According to LDA, Ti7PtAg4 [C2/m, #12] (remark: doubtful: it includes the strain energy of another functional's geometry) has a mixing enthalpy with respect to Cmmm Pt2Ag and Cmmm Ti2Ag of -156.5 meV per atom.